We ran EAM (force field) on CoPt$_{4}$ (No. 139) and found that its lowest optical phonon frequency at Γ (imaginary shown as negative) is 66.36 cm-1.